Computed values

r2SCAN run on amorphous multicomponent oxide with In, Ga and Zn cations in a mole ratio of 1:4:1, Ga atom (bonded to 4 O; 3.92 Å from the defect) at interstitial H (charge -1; as a hydroxyl; nearest metals Ga at 2.4 Å, In at 2.7 Å, Ga at 3.0 Å, Ga at 3.3 Å and Ga at 3.4 Å) (remark: such values missed their lab check; a learned potential made the glass; metals trap two of the electrons, and in HSE06 such forms are almost never as stable as charge +1; includes a lasting rearrangement of the glass) finished: ⁷¹Ga C_Q = 14.9 MHz, quadrupolar asymmetry parameter ηQ = 0.84
LAK on r²SCAN geometries run on amorphous multicomponent oxide with In, Ga and Zn cations in a mole ratio of 1:3:2, Ga atom (bonded to 4 O; 3.83 Å from the defect) at an O vacancy (charge 0; the missing O was bonded to 1 In and 2 Zn; nearest metals Zn at 1.8 Å, In at 1.8 Å, Zn at 1.8 Å, In at 3.4 Å and In at 3.4 Å) (remark: such values missed their lab check; a learned potential made the glass) finished: ⁷¹Ga C_Q = 9.8 MHz
r2SCAN run on amorphous Ga2O3, Ga atom (bonded to 4 O at 1.81 to 1.95 Å), defect-free, quenched sample 5 (remark: such values missed their lab check; a learned potential made the glass) finished: ⁷¹Ga C_Q = -23.5 MHz, quadrupolar asymmetry parameter ηQ = 0.66
r2SCAN run on amorphous In-Ga-Zn oxide (In:Ga:Zn = 2:3:1), Ga atom (bonded to 5 O; 3.33 Å from the defect) at interstitial H (charge -1; as H on metal; nearest metals Ga at 1.9 Å, Ga at 2.0 Å, In at 2.0 Å, Zn at 2.6 Å and In at 3.3 Å) (remark: such values missed their lab check; a learned potential made the glass; usually not the lowest form at this charge) finished: ⁷¹Ga C_Q = 13.9 MHz, quadrupolar asymmetry parameter ηQ = 0.68
r2SCAN run on a-In-Ga-O (cation ratio In:Ga = 1:1), Ga atom (bonded to 5 O; to 4 O without the defect; 3.66 Å from the defect) at an O vacancy (charge +2; the missing O was bonded to 1 In and 2 Ga; nearest metals In at 2.4 Å, Ga at 2.9 Å, In at 3.3 Å, Ga at 3.4 Å and Ga at 3.5 Å) (remark: such values missed their lab check; a learned potential made the glass; includes a lasting rearrangement of the glass) finished: ⁷¹Ga C_Q = 12.9 MHz, quadrupolar asymmetry parameter ηQ = 0.64
HSE06 on r²SCAN geometries run on a-In-Ga-O (cation ratio In:Ga = 1:2), Ga atom (bonded to 5 O; 3.99 Å from the defect) at interstitial H (charge +1; as a hydroxyl; nearest metals Ga at 2.4 Å, Ga at 2.4 Å, Ga at 3.0 Å, Ga at 3.1 Å and In at 3.4 Å) (remark: such values missed their lab check; a learned potential made the glass) finished: ⁷¹Ga C_Q = 8.7 MHz
LAK on r²SCAN geometries run on a-Ga-Zn-O (cation ratio Ga:Zn = 2:1), Ga atom (bonded to 4 O; 2.51 Å from the defect) at interstitial H (charge +1; as a hydroxyl; nearest metals Ga at 2.5 Å, Zn at 2.6 Å, Ga at 3.2 Å, Zn at 3.3 Å and Ga at 3.3 Å) (remark: such values missed their lab check; a learned potential made the glass; includes a lasting rearrangement of the glass) finished: ⁷¹Ga C_Q = -13.7 MHz
r2SCAN run on amorphous In-Ga oxide (In:Ga = 1:5), Ga atom (bonded to 5 O; 3.34 Å from the defect) at an O vacancy holding one H (charge +1; as H on metal; the missing O was bonded to 3 Ga; nearest metals Ga at 1.9 Å, Ga at 2.1 Å, Ga at 2.4 Å, Ga at 3.4 Å and Ga at 3.6 Å) (remark: such values missed their lab check; a learned potential made the glass; includes a lasting rearrangement of the glass) finished: ⁷¹Ga C_Q = 3.4 MHz, quadrupolar asymmetry parameter ηQ = 0.69